Task: estimate the r2SCAN+rVV10 result for a free-standing (110) slab of cubic (Fm-3m) ZrO₂ with 8 cation layers (surface loading of 3 H₂O for every 36 Å² of each face) (remark: not checked against measurements; the film left that phase as it relaxed, and what it became depends on the search; some molecules are loosely bound and turn easily; sensitive to the arrangement of H).
Answer: average cation–OH bond length for OH coordinated to 3 cations on the lower-vacuum-level face 2.28 Å, avg. Bader charge of 3-fold cation-coordinated OH on the slab face with lower E_vac -0.69 e, avg. bond length of H₂O bound to 1 cation (lower-E_vac face) 2.25 Å and mean net charge per H₂O from Bader analysis (bound to 1 cation, lower-vacuum-level face) -0.02 e